Formula & Space group & System & Method & Remark & Result \\
\hline
La2Ti2SiO9 & C2/m & (100) surface, ending in O over La & r²SCAN & - & position of filled surface states above the valence band edge 0.23 eV; directionally averaged tensile surface stress 1.2 N/m \\
Hf2Ge0.5Ga0.5 & I4/mcm & random alloy & r²SCAN & - & average Hf–Ge nearest-neighbor distance 2.84 Å; average Hf–Ga nearest-neighbor distance 2.84 Å; average first-neighbour Ge–Ge interatomic distance 2.67 Å; average Ge–Ga nearest-neighbor distance 2.63 Å; average first-neighbour Ga–Ga interatomic distance 2.60 Å \\
Al2S3 & Cmc21 & - & HSE & - & calculated monolayer bandgap Eg 4.19 eV \\
Y₂B₅ & P2₁/c & (001) slab, outermost layer half a plane of Y, subsurface B, Y, B, B, 2 B, 2 B, B, B, Y, B and 2 Y & r²SCAN & - & directionally averaged tensile surface stress 0.9 N/m \\
HfTi₂Ni₄Sb₄ & I4̄2m & (110) slab, outermost layer HfNi₂Sb₂, subsurface Ni, from the bulk band edges & HSE & - & ionization potential 4.83 eV \\
monoclinic As₂Se₃ & P2₁/c & Ruᵢ & DD-RSH-CAM & - & emission bandwidth at 300 K for electron capture by a center of charge +2 0.26 eV \\
h-BN & - & Al_B–C_N pair & HSE & - & total magnetic moment in charge state +1 0 Bohr magnetons; total magnetic moment in charge state 0 1 Bohr magnetons; total magnetic moment in charge state -1 0 Bohr magnetons \\
ZB GaAs & - & Ga_As–Sn_Ga pair & r²SCAN & Ga_As–Sn_Ga(+1) can rearrange into a lower defect & pairing energy (Ga_As⁰ + Sn_Ga⁺ ⇌ (Ga_As–Sn_Ga)⁺, isolated defects minus complex) 0.51 eV \\
α-Al2O3 & R-3c & Cl on O's site next to N on O's site & r²SCAN & the host may rearrange around Cl_O–N_O(-2); at or just beyond a band edge in HSE06 & transition level ε(0/2−) measured from the VBM 7.43 eV \\
Hf₃TiO₈ & P1̄ & N_O, on the 2i (0.04, 0.03, 0.62) site & r2SCAN with HSE06 band edges & further charges may be stable & emission bandwidth at 300 K for electron capture by a center of charge 0 0.70 eV \\
rutile SnO₂ & P4₂/mnm & Zn_Sn–Zn_Sn pair & HSE & - & pairing energy (Zn_Sn²⁻ + Zn_Sn⁻ ⇌ (Zn_Sn–Zn_Sn)³⁻, isolated defects minus complex) -0.02 eV \\
BiIn3S6 & P21/m & - & r2SCAN+rVV10 & - & volume 23.1 Å³/atom \\
cubic Laves phase LaAl₂ & Fd3̄m & (111) slab, outermost layer Al, subsurface La & r²SCAN & - & electron work function 3.42 eV \\
Sc3AgZn2 & P4/mmm & (101) surface, ending in ScZn over ScAg & r²SCAN & - & surface energy γ 1.62 J/m2 \\
Ca₆RhPt & Amm2 & - & r2SCAN+rVV10 & - & exfoliation energy 57.0 meV/Å^2; exfoliation energy E_exf 271 meV atom⁻¹; monolayer DOS at EF 0.44 per eV per atom; work function W of the 2D sheet 3.02 eV; monolayer thickness t (top to bottom atomic plane) 4.26 Å \\
ThCr2Si2-type SrPd₂Sb₂ & - & (001) slab, outermost layer Sr, subsurface Sb & r²SCAN & - & electron work function 2.15 eV \\
Fe₂Ni & Cmcm & (010) slab, outermost layer FeNi, subsurface 2 Fe & r²SCAN & - & electron work function 4.59 eV \\
Sc2O3 & Ia-3 & Pt migration by the interstitial mechanism, bixbyite, charge +2 & HSE & - & 3D migration energy barrier Em 1.28 eV \\
MnS₅F & P1 & - & r2SCAN+rVV10 & - & exfoliation energy 26.8 meV/Å^2; exfoliation energy E_exf 72 meV atom⁻¹; monolayer DOS at EF 0.17 per eV per atom; single-layer band overlap 0.11 eV; vacuum potential jump across the isolated layer 2.04 eV \\
Sr₃GeO₅ & P4/ncc & Hᵢ, defect formation energy minimized over growth conditions & r2SCAN with HSE06 band edges & - & formation energy (EF = Eg/2) 0.21 eV \\
Sc3IrGa3Si2 & P-62m & (10-11) surface, ending in half a plane of Ga over Sc & r²SCAN & - & out-of-plane displacement of outer gallium atoms (positive away from the slab centre) -0.15 Å \\
hexagonal La₂O₃ & P3̄m1 & N_O–Sr_La pair & r²SCAN & the host may rearrange around N_O–Sr_La(0) & metastable transition level ε(0/−) measured from the VBM 1.05 eV \\
4H-SiC & - & Ge_C, 2b site (1/3, 2/3, 0.44) & r2SCAN with HSE06 band edges & further charges may be stable & ZPL (e⁻ capture at q = +1) 2.49 eV; relaxation energy for electron capture in charge state +1 0.28 eV; mean phonon energy ħω for electron capture at q = +1 87 meV; lower bound to the Huang-Rhys S factor for electron capture at a centre in charge state +1 3.2; classical nonradiative multiphonon (NMP) barrier for electron capture in charge state +1 4.45 eV; free-to-bound emission peak (radiative electron capture, initial q = +1) 2.21 eV \\
Y₅Ta₂O₁₂ & C2/m & (112̄) slab, outermost layer O, subsurface TaO₄, O and 2 Y & r²SCAN & - & surface energy γ 0.98 J/m2 \\
RbIn3S5 & P2/m & (100) surface, ending in half a plane of S over S and InS, from the bulk band edges & HSE & - & ionization potential 6.64 eV \\
TaMnSi & P-62m & (10-10) surface, ending in Ta over Si & r²SCAN & - & electron work function 4.05 eV \\
MnPtS₄ & C2/m & (100) slab, outermost layer 2 S, subsurface MnPt & r2SCAN+rVV10 & - & local magnetic moment of the topmost Mn atoms 3.04 Bohr magnetons \\
Bi₄Ta₂O₁₁ & P1̄ & (001) slab, outermost layer half a plane of O, subsurface O & r²SCAN & - & out-of-plane displacement of outer oxygen atoms (positive away from the slab centre) 0.06 Å \\
HoNiAl & P-62m & (11-21) surface, ending in 2 Ni over 2 Ho and, on the other side, ending in NiAl over Ho & r²SCAN & - & mean surface excess energy per unit area 1.45 J/m2; mean tensile surface stress averaged over in-plane directions 1.0 N/m \\
La3CoAlS7 & P63 & (10-10) surface, ending in S over LaS, from the bulk band edges & HSE & - & electron affinity (EA) 3.52 eV \\
Si2N2O & Cmc21 & P on Si's site next to P on Si's site & HSE & - & pairing energy (p-type limit, EF = Ev, isolated defects minus complex) -0.86 eV; pairing energy (EF = Ev + Eg/2, isolated defects minus complex) -0.86 eV; pairing energy (neutral defects, isolated defects minus complex) 3.31 eV \\
Zn₂MoO₄(SeO₃) & P2₁ & (101) slab, outermost layer O, subsurface O, Se (out of MoOSe), MoO (out of MoOSe), 2 O, ZnO₂ and Zn, from the bulk band edges & HSE & - & ionization potential 9.47 eV \\